formula & symmetry & functional & result \\
\hline
La₂PdCu₄Ga₃ & P-4m2 & DFT-r2SCAN & free-carrier plasma energy without interband screening 4.43 eV; lowest of the three principal unscreened plasma energies 3.30 eV; lowest plasmon frequency 12.89 eV; LSPR quality factor −ε′/ε″ (λ = 633 nm) 0.58; solar-weighted absorptance of an optically thick sample 35 %; T_vis of a 10 nm film 35 % \\
CrMo₂Te₄Se₂ & R3m & r2SCAN+rVV10 & partial DOS of Cr 3d states at EF per eV and Cr atom 0.61; partial DOS of Mo 4d states at EF per eV and Mo atom 0.30; partial DOS of Te 5s states at EF per eV and Te atom 0.006; partial DOS of Te 5p states at EF per eV and Te atom 0.081; partial DOS of Se 4p states at EF per eV and Se atom 0.29 \\